DFT results

amorphous Si3N4 with 4.3 NH2 and 4.3 NH per nm², band of the bend of NH bonded to Hf and Si (mixed with the Si-N stretch of NH bonded to Hf and Si; Hf-N stretch of NH bonded to Hf and Si; one mode per cell) at the reacting site after the step N-H* + HfCl4 → N-HfCl3* + HCl, 1.2 nm² cell / r2SCAN+rVV10 (remark: one small patch, and a learned potential made the glass; the product may have lower forms) / share of the named motion in the band 47 %
α-cristobalite SiO2(101) with 4.9 single silanols per nm², band of the bend of OH bonded to Si (mixed with the Si-O stretch of OH bonded to Si; motion of the slab's own bonds; the lower in wavenumber of 2 such; 3 modes per cell) at the reacting site after the step B-O-H* + HfCl4 → B-O-HfCl3* + HCl (earlier: BCl3 binds at O-H and loses Cl as HCl, then H2O replaces the grafted group's Cl with OH, releasing HCl (twice)), 1.6 nm² cell / r2SCAN+rVV10 (remark: the product may have lower forms) / share of the named motion in the band 45 %